{"compound": "Cu(iPr-amd) adsorbed on Al-terminated θ-CuAl2(001) precovered with 16.4 H per nm²", "system": "1.83 nm² cell, iPr-amd: N,N'-diisopropylacetamidinate", "method": "RPBE//rev-vdW-DF2", "remark": "the same calculation in rev-vdW-DF2 missed its lab check on clean surfaces; the surface itself rearranges; the layer rearranges into a higher form than its reference, and a lower one may exist; may include a further rebuilding of the surface", "adsorption energy (negative if bound) [eV]": -2.35, "change in adsorption energy from the clean surface (positive if weaker) [eV]": 0.52}
{"compound": "α-cristobalite SiO2(101) with 4.9 single silanols per nm²", "system": "band of the Si-O stretch of OH bonded to Si (mixed with the motion of the slab's own bonds; one mode per cell) at the reacting site after the step O-MoCl3(OH)* + H2O → O-MoCl2(OH)2* + HCl (earlier: MoCl5 binds at O-H and loses Cl as HCl, then H2O replaces the grafted group's Cl with OH, releasing HCl), 1.6 nm² cell", "method": "r2SCAN+rVV10", "remark": "such values missed their lab check in r2SCAN+rVV10; the product may have lower forms", "harmonic wavenumber [cm-1]": 930, "harmonic wavenumber with D in place of H [cm-1]": 941}
{"compound": "Cl2 adsorption complex on clean Ni(111)", "system": "coverage 1.20 per nm², reacted: split into 2 × Cl (on Ni), 1 Cl-Cl bond opened", "method": "RPBE", "remark": "the same calculation in r2SCAN+rVV10 missed its lab check", "reactive adsorption energy from the gas (negative if exothermic) [eV]": -3.61}
{"compound": "TiBr3 + GeH3Br abstraction channel of the gas-phase TiBr4 + GeH3 reaction", "method": "PBE0-D3(BJ)//ωB97X-D3(BJ)", "remark": "the same calculation in ωB97M-V missed its lab check on transition metals' reaction enthalpies", "reaction enthalpy at 298 K [kJ/mol]": -48.7}
{"compound": "the reaction SiHCl3* → SiHCl2* + Cl* on Si-terminated NbSi2(10-12) precovered with 3.9 CH3O per nm²", "system": "1.53 nm² cell", "method": "RPBE//rev-vdW-DF2", "remark": "the path may rise further; only an estimate, as no saddle converged", "energy of the transition state relative to the gas-phase reactant [eV]": 0.96}
{"compound": "NH2 adsorbed on Rh(111) precovered with 11.9 F per nm²", "system": "1.01 nm² cell", "method": "RPBE//rev-vdW-DF2", "remark": "the same calculation in rev-vdW-DF2 missed its lab check on clean surfaces; the layer rearranges into a higher form than its reference, and a lower one may exist", "formation energy (against NH3(g) and H2(g)) [eV]": 0.58, "change in adsorption energy from the clean surface (positive if weaker) [eV]": 0.50}
{"compound": "wurtzite GaN", "space_group": "P63mc", "system": "In_{Ga}-V_{N}, minimum-energy configuration at every charge state", "method": "r²SCAN", "remark": "not checked against measurements", "lowest principal value of the elastic dipole (positive if it expands the crystal) (charge 0) [eV]": 1.3, "middle principal value of the elastic dipole (positive if it expands the crystal) (charge 0) [eV]": 1.8, "highest principal value of the elastic dipole (positive if it expands the crystal) (charge 0) [eV]": 13.0}
{"compound": "bare Cu(100)", "system": "surface Cu atom (bonded to 8 Cu, and to N of the adsorbate; 0.1 Å above the adsorbate-free surface's top heavy atom) beside intact adsorbed aniline, coverage 0.99 per nm²", "method": "r2SCAN ΔSCF on r2SCAN+rVV10 geometries", "remark": "its lab check passed, but had no case like this", "core-level Cu 2p3/2 binding energy (from the Fermi level, calibrated to one measured line) [eV]": 932.49, "core-level Cu 2p3/2 binding-energy shift (relative to the substrate's own line) [eV]": -0.31, "initial-state part of the Cu 2p3/2 shift (relative to the substrate's own line) [eV]": -0.48, "final-state (screening) part of the Cu 2p3/2 shift (relative to the substrate's own line) [eV]": 0.17}
{"compound": "InGaZnO4", "space_group": "P2/m", "system": "N_{O}-W_{In}, Ga and Zn ordered in rows, charge +1, spin 1/2, on the In site with 6 O at a mean 2.19 Å and the O site with 1 Ga and 3 In at a mean 2.15 Å, about Cs symmetry, nucleus: Ga with 4 O at 1.88 to 2.08 Å and 1 N at 2.04 Å, 3.48 Å from the atom with the most spin", "method": "PBEsol on HSE06 geometries", "remark": "sensitive to the k-mesh; rough, as it's sensitive to the k-mesh; the isotropic part lacks core polarization", "isotropic ⁶⁹Ga hyperfine coupling a [MHz]": 1.37, "axial ⁶⁹Ga hyperfine coupling b (A∥ = a + 2b) [MHz]": -0.37}
{"compound": "Re", "space_group": "P63/mmc", "system": "suspended (0001)-oriented film, 1.34 nm in thickness,, 6 atomic layers thick, [1-100] transport direction, T = 300 K", "method": "r²SCAN", "remark": "not checked against measurements", "ballistic conductance per width [G₀/nm]": 20.1, "ballistic conductance per cross-sectional area [×10¹⁵ S/m²]": 1.16, "ratio to the bulk's ballistic conductance per area": 1.05, "ratio to the bulk's conductivity (at the same constant relaxation time)": 1.13}
{"compound": "gaseous RhCl(NH2)", "system": "name: amidochlororhodium", "method": "G0W0@ωB97X-D3(BJ)//ωB97X-D3(BJ)", "remark": "not checked against measurements; a ground state's spin is unsure", "binding energy of occupied level 1 (counted from the highest, with levels of like energy grouped) [eV]": 9.0, "binding energy of occupied level 2 (counted from the highest, with levels of like energy grouped) [eV]": 9.1, "binding energy of occupied level 3 (counted from the highest, with levels of like energy grouped) [eV]": 9.4, "binding energy of occupied level 4 (counted from the highest, with levels of like energy grouped) [eV]": 9.6, "binding energy of occupied level 5 (counted from the highest, with levels of like energy grouped) [eV]": 9.8, "binding energy of occupied level 6 (counted from the highest, with levels of like energy grouped) [eV]": 10.2}
{"compound": "fluorinated MgO(111), with 13.1 bridging F per nm², after adsorbing 1.1 HF per nm²", "system": "reaction HF(g) → HF(surface, split or whole), 0.92 nm² cell", "method": "HSE06//r2SCAN+rVV10", "remark": "not checked against measurements", "mean reaction energy (from zero up to this coverage) [eV]": -0.08}
{"compound": "N-terminated ε-TaN(10-11) with one Ta atom 0.9 Å below the surface replaced by Ga", "method": "rev-vdW-DF2", "remark": "this method missed its lab check on pure metals; metastable, as a structure with a displaced host atom lies lower", "substitution energy (Ga taken from gaseous GaH3 minus 3/2 H2, Ta returned to solid Ta) [eV]": 0.88, "segregation energy (from the like site 3.3 Å deep, negative if this site is favored) [eV]": -1.02}
{"compound": "the aqueous cleavage of the Si-H bond of SiH(CH3)2-H (a cluster model of hydrogen-rich SiC or SiCO) by OH⁻", "system": "3 further explicit waters, etchant at 1 mol/L, associative path", "method": "ωB97M-V/C-PCM//B3LYP-D4", "remark": "this method missed its lab check; the change with temperature is unreliable", "log10 of the Eyring rate per bond in s⁻¹ (80 °C, 1 mol/L of etchant)": 0.1}
{"compound": "pristine molybdenum (110) substrate", "system": "Ti atom (bonded to 4 I, and to 4 Mo of the surface) of intact adsorbed TiI4, surface coverage 0.89 nm⁻²", "method": "RPBE ΔSCF on r2SCAN+rVV10 geometries", "remark": "its lab check passed, but had no case like this; partly dissociated, with a bond stretched by over 18%; its calibration, in a metal, may not carry over; at best metastable, as a reacted form is lower; less sure for a transition metal in a compound", "core-level Ti 2p3/2 binding energy (from the Fermi level, calibrated to one measured line) [eV]": 453.88}
{"compound": "near-interfacial oxygen vacancy in the HfO2/GaN(0001) system", "system": "1.9 Å inside the a-HfO2 layer, measured from interface 2 with the N-face (000-1) of GaN, site bonded to 2 Hf atoms, with the Fermi level at the GaN VBM and the O2 molecule as the chemical-potential reference", "method": "HSE", "remark": "one site in one model; a nearby site is lower; a lower state of another sort isn't counted; includes a wider rearrangement of the stack; not converged with the cell's size; a lower structure may be missing; not checked against measurements", "formation energy (charge +2) [eV]": -1.29}
{"compound": "3-layer stack of α-In2Se3-type In2S3 (fourfold side down) in AbBcA BcCaB CaAbC stacking", "system": "stacking notation starts at the bottom, capitals mark anions", "method": "optB86b-vdW", "remark": "not checked against measurements; rough, as the gap is nearly or fully closed", "spacing between the facing atomic planes of layers 1 and 2 (from the bottom) [Å]": 2.866, "spacing between the facing atomic planes of layers 2 and 3 (from the bottom) [Å]": 2.864}
{"compound": "orthorhombic (Pca2_1) ZrO2(001) ferroelectric capacitor with Ti-terminated TiN(111) electrodes at zero bias", "system": "8 cation planes thick, rock-salt TiN strained to fit the film, abrupt single-domain model, polarization counted from cubic fluorite, with 1 O removed for each outermost cation at its top interface, polarized toward the top interface", "method": "r2SCAN+rVV10", "remark": "not checked against measurements; a band edge is near the Fermi level in r2SCAN+rVV10, so carriers may spill into the film; the film became distorted at an interface", "out-of-plane polarization in the film's middle as a share of the bulk's [%]": 82}
{"compound": "alpha-Ga2O3", "space_group": "R-3c", "system": "vanadium (V, which isn't a vacancy) on Ga's site, with the pure elements as reservoirs", "method": "HSE", "remark": "a hybrid suits this metal reservoir poorly; not checked against measurements", "formation energy with Fermi level in mid gap [eV]": -2.34, "most stable charge with Fermi level in mid gap [e]": 1, "formation energy with Fermi level at valence band top (charge +2) [eV]": -6.47, "formation energy with Fermi level at valence band top (charge +1) [eV]": -4.66, "formation energy with Fermi level at valence band top (charge 0) [eV]": -2.02, "formation energy with Fermi level at valence band top (charge -1) [eV]": 2.59}
{"compound": "MgZnSe2", "space_group": "P-4m2", "system": "Pt_{i}, alloy with an ordered atomic arrangement", "method": "r2SCAN+rVV10 with HSE06 band edges", "remark": "a lower state may be missing", "highest stable charge [e]": 2, "lowest stable charge [e]": 0.00}
{"compound": "INT2 on the aqueous-phase pathway for Si–N bond breaking by H3PO4 in the SiF3-NHSiH3 cluster model of silicon nitride", "system": "4 further explicit waters, etchant at 1 mol/L, associative path; at this point: adduct", "method": "ωB97M-V/SMD//B3LYP-D4", "Si-N Wiberg bond order (bond to the leaving group)": 0.48, "intrinsic atomic orbital charge on the central Si [e]": 2.01, "intrinsic atomic orbital charge on the leaving N [e]": -0.96, "Si-O Wiberg bond order (new bond)": 0.65}
{"compound": "bilayer of GaSe-type Ga2SeTe (Se-Ga-Ga-Te from the bottom) on SnSe2 in AbC AccA stacking", "system": "stacking notation starts at the bottom, capitals mark anions, common in-plane lattice imposed on the layers", "method": "r2SCAN+rVV10", "remark": "not checked against measurements", "interlayer spacing between the facing atomic planes [Å]": 3.205, "electrostatic potential step (vacuum above minus below) [mV]": 431.3, "interlayer shear mode of rigid layers [cm-1]": 13.6, "interlayer breathing mode of rigid layers [cm-1]": 24.9, "electron transfer from the lower layer to the upper [×10¹² cm⁻²]": -2.94}
{"compound": "ZrC", "space_group": "Fm-3m", "system": "Ge_{Zr}", "method": "PBEsol on r2SCAN geometries", "remark": "not checked against measurements", "solution energy (against bulk Ge and bulk Zr) [eV]": 6.50}
{"compound": "hydroxylated ZnO(0001) (wurtzite) with 5.6 μ-OH per nm²", "system": "reaction O-ZnCl* + H2O → O-Zn(OH)* + HCl (co-reactant's ligand exchange; following O-H* + ZnCl2 → O-ZnCl* + HCl; the grafted Zn is bonded to one O and one OH of the surface), periodic cell with a 1.08 nm² cross section", "method": "HSE06-D3(BJ)//r2SCAN+rVV10", "remark": "the polar slab has an unscreened field; the reference surface relaxed to a lower form; the surface rearranged as it relaxed", "calculated gap of the thin slab with its surface states (before the step) [eV]": 2.31, "highest occupied level of the slab (before the step, relative to vacuum) [eV]": -6.14, "lowest unoccupied level of the slab (before the step, relative to vacuum) [eV]": -3.83}